Calculated properties

Task: estimate the PET-MAD-S 1.6 (machine-learned potential) result for monoclinic Hg₆SeSTe₄ in Cm.
Answer: volume 32.8 Å³/atom

Q: What does r²SCAN give for LaNiSb2 in P4/nmm?
A: The density of states within about 0.4 eV of the Fermi level is 0.597 states/eV per atom.

Q: What does PBEsol give for the neutral Al_Ge defect in tetragonal FeAlGe in I4mm (27-atom supercell, referenced to the pure elements)?
A: The formation energy is -0.62 eV.

Q: What does LDA give for a neutral Ni-on-Pd antisite in Pd2NiZn in Fm-3m (32-atom cell, from the pure elements) (remark: doubtful: it includes the strain energy of another functional's geometry)?
A: The formation energy is 0.80 eV.

Q: What does HSE06 give for the S_N defect in cubic Fe₇GaN₂ in Fm-3m (on 1 of 8 sublattice sites)?
A: The net spin moment of the cell is 74.3 μB and the largest spin moment on one atom is 3.188 μB.

Q: What does r2SCAN+rVV10 give for a neutral Ag-on-Cu antisite in Ni3AgCu2Sn2 in P-4m2 (32-atom cell, from the pure elements)?
A: The formation energy is 0.44 eV.

Task: estimate the SOGGA result for the (11-20) surface of YNi2Cu in R-3m (4.0 Å film).
Answer: density of states within about 0.2 eV of the Fermi level 0.776 states/eV per atom

Q: What does r2SCAN+rVV10 give for hexagonal MgHfNi in P-62m?
A: The volume is 16.6 Å³/atom.